{"formula": "monoclinic HfO2", "sg": "P21/c", "case": "Lu on Hf's site next to Lu on Hf's site, charge -1, spin 1/2, about C1 symmetry, nucleus: O with 1 Hf at 2.10 Å and 2 Lu at 2.23 to 2.30 Å, with the most spin", "xc": "PBEsol on HSE06 geometries", "remark": "this charge is never the stable one", "¹⁷O A_iso [MHz]": -18.6, "A_dip(¹⁷O) (A∥ = A_iso + 2A_dip) [MHz]": -75.8, "¹⁷O nuclear quadrupole coupling e²Qq/h [MHz]": -8.83, "∫(ρ↑ − ρ↓) dV over the atom's Voronoi cell [electrons]": 0.519}
{"formula": "TaN", "sg": "P-62m, hexagonal", "case": "mode I cleavage on (11-20), ε-phase structure, cut between atomic planes 1.58 Å apart, with N outermost on one side and Ta on the other", "xc": "r2SCAN+rVV10 on r2SCAN geometries", "remark": "not checked against measurements; r2SCAN probably overstates the clean faces' magnetism", "rigid W_sep (both faces together, unrelaxed) [J/m2]": 7.18, "ideal cleavage strength (rigid separation, estimated at the opening where the r2SCAN stress peaks) [GPa]": 58.1}
{"formula": "interstitially incorporated Sb in amorphous Ir45Ta55", "case": "relaxed from the largest voids, mean over sites", "xc": "RPBE on r2SCAN geometries", "remark": "the same calculation in r2SCAN missed its lab check; a learned potential made the glass; single hops understate the barrier to diffusion", "smallest single-jump activation barrier [eV]": 1.52}
{"formula": "interstitial O in amorphous InGaZnO4 of low density (4.75 g/cm³)", "case": "charge -2, as an oxide ion, with O bonded to Ga at 1.82 Å, In at 2.08 Å, Zn at 2.19 Å", "xc": "r²SCAN", "remark": "a learned potential made the glass", "ω_max of the defect (harmonic, host fixed) [cm^-1]": 650, "Bader charge on that O atom [e]": -1.28}
{"formula": "amorphous form of In2O3", "case": "In atom (neighbours O at 2.14, 2.20, 2.20, 2.34 and 2.41 Å; H at 1.79 Å; nearest metal In at 3.18 Å; 1.79 Å from the defect) at an O vacancy holding two H (charge 0; as two H on metals; the missing O was bonded to 3 In; nearest metals In at 2.2 Å, In at 2.3 Å, In at 2.4 Å, In at 3.2 Å and In at 3.2 Å)", "xc": "r²SCAN", "remark": "not checked against measurements; a learned potential made the glass; with the core hole its sign may differ", "initial-state indium 1s core-electron binding energy minus its mean value in the film without defects [eV]": 0.26, "initial-state contribution to the In 1s binding energy shift, referenced to the same atom with no defect present [eV]": 0.01}
{"formula": "RhSi", "sg": "Pnma", "case": "Ru on Si's site, rich limits set by the pure elements or spontaneous vacancies, ignoring other compounds", "xc": "optB86b-vdW on r2SCAN geometries", "remark": "not checked against measurements", "heat of solution of bulk ruthenium at the Rh-rich limit [eV]": 2.27, "heat of solution of bulk ruthenium at the Si-rich limit [eV]": 3.84}
{"formula": "amorphous GaZnO_x (Ga/Zn = 1/1)", "case": "Zn atom (bonded to 4 O; 2.81 Å from the defect) at interstitial H (charge +1; as a hydroxyl; nearest metals Ga at 2.4 Å, Ga at 2.5 Å, Zn at 2.8 Å, Zn at 2.8 Å and Ga at 3.0 Å)", "xc": "LAK on r2SCAN geometries", "remark": "such values missed their lab check; a learned potential made the glass", "⁶⁷Zn quadrupole coupling C_Q (eQV_zz/h) [MHz]": 18.1}
{"formula": "α-cristobalite SiO2 (101) with silanol number αOH = 4.9 nm⁻² (single silanols)", "case": "C atom (in a molecule with no bond to the surface; bonded to 3 H and C; one of 4 alike) of intact adsorbed Ni(acac)2, coverage 0.61 per nm²", "xc": "r2SCAN ΔSCF on r2SCAN+rVV10 geometries", "remark": "not checked against measurements", "core-level C 1s binding-energy shift (relative to C bonded to 3 H and C in gaseous Ni(acac)2) [eV]": 0.24, "initial-state part of the C 1s shift (relative to C bonded to 3 H and C in gaseous Ni(acac)2) [eV]": 0.81, "final-state (screening) part of the C 1s shift (relative to C bonded to 3 H and C in gaseous Ni(acac)2) [eV]": -0.57}
{"formula": "amorphous InZnO_x (In/Zn = 2/1)", "case": "O atom (bonded to 3 In and 1 Zn; 2.66 Å from the defect) at an O vacancy (charge +2; the missing O was bonded to 1 In and 3 Zn; nearest metals Zn at 1.9 Å, Zn at 2.3 Å, Zn at 2.4 Å, In at 2.5 Å and In at 3.3 Å)", "xc": "r²SCAN", "remark": "such values missed their lab check; a learned potential made the glass", "¹⁷O quadrupolar coupling constant C_Q [MHz]": 1.75, "quadrupolar asymmetry": 0.53}
{"formula": "β-Si3N4(0001) covered with OH (6.0 nm⁻²) and NH (6.0 nm⁻²)", "case": "one impact of a neutral 25 eV Ar atom, incident along the normal, aimed at a point 0.1 Å from the highest Si atom, on a line that passes 0.96 Å from O 1.2 Å above the top and 1.84 Å from H 1.1 Å above the top, slab at 0 K, at the moment of the greatest force on the projectile", "xc": "RPBE on r2SCAN geometries", "remark": "not checked against measurements; one trajectory, not a mean", "PE vs. resting slab + distant projectile [eV]": 6.52}
{"formula": "reaction Rh(CH2CHCHCH2)(Cp)* + O* → Rh(cyclo[CCHCHCHCH])(CH2CHCHCH2)* + OH* on Rh(111) precovered with 10.2 O per nm²", "case": "1.57 nm² cell", "xc": "r2SCAN+rVV10//rev-vdW-DF2", "remark": "the same calculation in rev-vdW-DF2 missed its lab check on clean surfaces' barriers; the barrier may be too high, as the path starts above the reactants' lowest state; the slab's lower magnetic state isn't used; the clean surface's cell may differ in width; it binds differently on the clean surface", "difference in gas-referenced transition-state energy between the covered and clean surfaces (covered − clean) [eV]": 2.50}
{"formula": "3C-SiC", "sg": "F-43m, cubic", "case": "Co on the Si site, 3C polytype, charge -1, spin 2, about D2d symmetry, nucleus: Si with 4 C at 1.85 to 1.89 Å, 3.08 Å from the atom with the most spin, mean of 8 alike", "xc": "HSE", "∫(ρ↑ − ρ↓) dV over the atom's Voronoi cell [electrons]": 0.015, "s-orbital spin population in the atom's PAW sphere [electrons]": 0.001, "p-orbital spin population in the atom's PAW sphere [electrons]": 0.001, "integrated d spin density inside the atomic PAW sphere [electrons]": 0.006}
{"formula": "diamond cubic Si", "case": "substitutional Zn impurity adjacent to F at an interstitial site, net spin 2 μB at charge +1 and 1 μB at charge 0", "xc": "HISS", "remark": "the spin is unsure; this method missed its lab check", "charge-state transition level (1+/0) referenced to the VBM [eV]": 0.14, "charge-state transition level (1+/0) under the CBM [eV]": 1.28}
{"formula": "a single Ta adatom at a B step (with a triangular microfacet) of Mg(0001)", "xc": "RPBE", "remark": "the same calculation in r2SCAN+rVV10 missed its lab check on barriers", "diffusion barrier for hops on the terrace above the step [eV]": 0.072}
{"formula": "clean Ru(0001) surface", "case": "C atom (bonded to 2 H, C and Si) of intact adsorbed (3-aminopropyl)triethoxysilane, coverage 0.63 per nm²", "xc": "PBEsol ΔSCF on r2SCAN+rVV10 geometries", "remark": "not checked against measurements", "core-level C 1s binding-energy shift (relative to C bonded to 2 H, C and Si in gaseous APTES, after adding the adsorbate-free surface's work function) [eV]": 0.12}
{"formula": "nitrogen vacancy near the interface of (0001)-oriented Al0.25Ga0.75N with Al2O3", "case": "1.5 Å into the Al0.25Ga0.75N from interface 1, the Ga face, (0001), of Al0.25Ga0.75N against Al2O3", "xc": "HSE", "remark": "one site in one model; the defect moves or rebonds away from this site; includes a wider rearrangement of the stack; an unsure charge correction; this method missed its lab check", "defect transition level (+3/+1) above EV of Al0.25Ga0.75N [eV]": 2.37}